Computed values

1. Zr2Nb6MoPb (P4/mmm): r2SCAN with the coupling to phonons Sommerfeld constant γ from r2SCAN 47.29 mJ/(mol K²)